Simulation summary

1. Ruddlesden–Popper Li2SrNb2O7 in Cmcm, -0.75% (001) biaxial strain: PET-OMat-S (machine-learned potential) E_strained − E_unstrained 0.792 meV/atom, mean in-plane stress (negative in compression) -1.460 GPa
2. sillimanite (Al2SiO5), +1.5% (100) biaxial strain: rigid-ion Morse (force field) E_strained − E_unstrained 4.404 meV/atom, mean in-plane stress (negative in compression) 4.627 GPa
3. HfSiO4 in Cmmm, +1.2% (001) biaxial strain: GGA-PBE E_strained − E_unstrained 3.820 meV/atom, mean in-plane stress (negative in compression) 4.960 GPa
4. BiCu3S3 in R-3, +1.6% biaxial strain in the (0001) plane: GGA-PBEsol E_strained − E_unstrained 3.439 meV/atom, mean in-plane stress (negative in compression) 1.951 GPa
5. Mo2PtAg in Pmm2, uniaxial ε_[010] = -3.6%, ε⊥ = 0: DFT-LDA (remark: doubtful) E_strained − E_unstrained 33.72 meV/atom
6. Au4Pb2P3Sb in Cm, -2% uniaxial strain along [100]: PET-MAD-S 1.6 (machine-learned potential) E_strained − E_unstrained 3.206 meV/atom, applied uniaxial stress (σ > 0 for tension) -2.221 GPa
7. AgFeF4 in Cmmm, -1.5% strain applied along the [100] axis: MACE-MPA-0 (machine-learned potential) E_strained − E_unstrained 1.212 meV/atom, applied uniaxial stress (σ > 0 for tension) -1.673 GPa
8. rock-salt HfN in Fm-3m, +3.6% (111) biaxial strain: GGA-PBE (remark: doubtful) E_strained − E_unstrained 38.97 meV/atom
9. BaSrTi2O6 in I4mm, uniaxial ε_[100] = +4.5%, ε⊥ = 0: PET-OMAD-S (machine-learned potential) E_strained − E_unstrained 22.77 meV/atom, applied uniaxial stress (σ > 0 for tension) 12.62 GPa
10. Ti2ZrMoSi4 in Pm, uniaxial ε_[100] = +3.6%, ε⊥ = 0: MACE-MPA-0 (machine-learned potential) E_strained − E_unstrained 16.14 meV/atom, applied uniaxial stress (σ > 0 for tension) 9.037 GPa
11. CdZnSe2 in P3m1, +1.5% strain applied along the [0001] axis: Stillinger-Weber (force field) E_strained − E_unstrained 1.412 meV/atom, applied uniaxial stress (σ > 0 for tension) 1.225 GPa
12. Ga3AlP2As2 in Pmm2, +1% uniaxial strain along [001]: PET-OMat-S (machine-learned potential) E_strained − E_unstrained 0.574 meV/atom, applied uniaxial stress (σ > 0 for tension) 0.821 GPa